Simulation summary

Calculations on a nearest-neighbor Mg_Al–H_i pair in aluminium nitride (AlN) (total spin moment of 0 μB in the 0 charge state and 1 μB in the -1 charge state, with a metastable structure in the -1 charge state) with DD-r2SCAN (remark: one charge is never the lowest (negative U); one vibration describes it poorly; from an extrapolated curve; such values missed their lab check) yield a Huang–Rhys factor on the q = -1 potential energy surface, starting from the q = 0 structure of 25.